DFT results

[DFT-r2SCAN] La₈Ir₅Cu [I4̄]: magnetic moment = 0.00 μB per atom
[optB86b-vdW] InGeTe [R-3m]: magnetic moment = 0.00 μB per atom
[r2SCAN+U] MnRhO₃ [P6₃/mmc] (remark: the magnetic order is undecided): magnetic moment = 0.27 μB per atom
[r2SCAN+rVV10] Rh₂PdPtIn₂Sb₂ [P2/m]: magnetic moment = 0.00 μB per atom
[DFT-r2SCAN] ClF₅ [Cmc2₁]: magnetic moment = 0.00 μB per atom
[vdW-DF3-opt2] Bi₂OS₂ [P4/nmm]: magnetic moment = 0.00 μB per atom
[r2SCAN+rVV10] AuSn₂SiAs₃ [R3m]: magnetic moment = 0.00 μB per atom
[DFT-r2SCAN] TiMn₂Rh [P4mm] (remark: the magnetic order is undecided): magnetic moment = 0.00 μB per atom
[HSEsol] LiAlSe₂ [I4̄2d]: magnetic moment = 0.00 μB per atom
[r2SCAN+U] YNiO(BO3) [Pnma]: magnetic moment = 0.00 μB per atom
[DFT-r2SCAN] YCu₄Sn [F4̄3m]: magnetic moment = 0.00 μB per atom
[r2SCAN+rVV10] Mg2O(CN2) [P4/mmm]: magnetic moment = 0.00 μB per atom
[DFT-r2SCAN] HgTeS₃ [R3c]: magnetic moment = 0.00 μB per atom
[DFT-r2SCAN] Ag₂ZrGa [Pmm2]: magnetic moment = 0.00 μB per atom
[DFT-r2SCAN] Li₃Pt₆Al [Cmmm]: magnetic moment = 0.00 μB per atom
[DFT-r2SCAN] Y2ZnRuO6 [P212121] (remark: the magnetic order is undecided): magnetic moment = 0.20 μB per atom
[r2SCAN+U] CoRuO₂(BO₃) [P1̄]: magnetic moment = 0.00 μB per atom
[DFT-r2SCAN] InTi₃N₅ [P1̄]: magnetic moment = 0.00 μB per atom
[r2SCAN+rVV10] GeSbSe4 [Imm2]: magnetic moment = 0.00 μB per atom
[r2SCAN+U] Cu3PdO4 [Fmmm]: magnetic moment = 0.00 μB per atom
[r2SCAN+rVV10] Bi₂Cu₂Se₅ [C2/m]: magnetic moment = 0.00 μB per atom
[DFT-r2SCAN] LaHfCoSi [Pmm2]: magnetic moment = 0.28 μB per atom
[r2SCAN+rVV10] FeTa₃N₆ [R3̄] (remark: the magnetic order is undecided): magnetic moment = 0.30 μB per atom
[DFT-r2SCAN] Ti₄NiSi [P4/mcc]: magnetic moment = 0.00 μB per atom
[r2SCAN+rVV10] RuSnSi₂As₅ [P1̄]: magnetic moment = 0.00 μB per atom
[DFT-r2SCAN] ScRhB [Cmcm]: magnetic moment = 0.00 μB per atom
[r2SCAN+U] Sr₃Cu₂Tc₃O₁₀ [P1̄]: magnetic moment = 0.00 μB per atom
[DFT-r2SCAN] TlPd₂TiO₅ [Pmma]: magnetic moment = 0.00 μB per atom
[DFT-r2SCAN] BiGa₃O₆ [Pbcm]: magnetic moment = 0.00 μB per atom
[r2SCAN+rVV10] Mn₅AgAs₂ [I4/mmm] (remark: the magnetic order is undecided): magnetic moment = 0.37 μB per atom
[DFT-r2SCAN] FeGa₂Ge [Cmcm]: magnetic moment = 0.00 μB per atom
[r2SCAN+rVV10] VMoS₄F [P1] (remark: the magnetic order is undecided): magnetic moment = 0.10 μB per atom